Calculated properties

Formula  Space group  Method  Remark  Formation energy from the elements [eV atom⁻¹]
ZnB2SiO6  R-3, No. 148  hybrid DFT (HSE06)  doubtful: it includes the strain energy of another functional's geometry  -2.39
Ta2AuNiCu2In2  P-4m2  hybrid DFT (HSE06)  -  0.07